We ran optB88-vdW//rev-vdW-DF2 on Mo(CH₂CHCH₂) adsorbed on the Mo(110) surface (remark: the same calculation in rev-vdW-DF2 missed its lab check) and found that its formation energy relative to Mo(s), CH₄(g) and H₂(g) is 2.41 eV.
We ran HSE06 (relaxed in HSE06) on O_i in a-In-Ga-Zn-O (In:Ga:Zn = 3:1:1) (at a site where it rests at charge 0 as a peroxide ion, with O bonded to In at 2.16 Å, In at 2.26 Å, In at 2.42 Å, and O bonded to In at 2.23 Å, In at 2.30 Å, In at 2.35 Å, Fermi level at the conduction band minimum, against ½O2) (remark: a learned potential made the glass; not checked against measurements, and a related check on crystals missed; one site in one model) and found that its E_f (q = 0) is 0.68 eV, its E_f (q = -1) is 0.66 eV and its E_f (q = -2) is -0.19 eV.
When CHCF₂ adsorbed on the Ir(111) surface is calculated with optB88-vdW//rev-vdW-DF2 (remark: the same calculation in rev-vdW-DF2 missed its lab check), the formation energy E_f with respect to gaseous CH₄, HF and H₂ is 2.63 eV.
When Rh(cyclo[CCHCHCHCH])(CO)2 adsorbed on Si-terminated MnP-type RhSi(011) (axes b < a < c) is calculated with optB88-vdW//rev-vdW-DF2 (remark: the same calculation in rev-vdW-DF2 missed its lab check), the formation energy relative to Rh(s), CH₄(g), H₂O(g) and H₂(g) is 7.96 eV.
When NH adsorbed on Hf/N-terminated HfN(100) is calculated with optB88-vdW//rev-vdW-DF2 (remark: the same calculation in rev-vdW-DF2 missed its lab check; the program warned about an electronic state), the reaction energy of formation from gaseous NH₃ and gaseous H₂ is -0.34 eV.
When N on O's site in amorphous InGaZnO4 of low density (5.24 g/cm³) (mean over sites, Fermi level at the conduction band minimum, against ½N2 and ½O2) is calculated with HSE06 (relaxed in HSE06) (remark: a learned potential made the glass; not checked against measurements, and a related check on crystals missed), the E_f (q = +1) is 5.94 eV, the E_f (q = 0) is 4.59 eV and the E_f (q = -1) is 3.73 eV.
When Co(CH₂CHCH₂) adsorbed on the Co(0001) surface is calculated with rev-vdW-DF2 (remark: this method missed its lab check), the formation energy relative to Co(s), CH₄(g) and H₂(g) is 3.12 eV.
When WCp adsorbed on W(110) is calculated with optB88-vdW//rev-vdW-DF2 (remark: the same calculation in rev-vdW-DF2 missed its lab check), the formation energy relative to W(s), CH₄(g) and H₂(g) is 4.80 eV.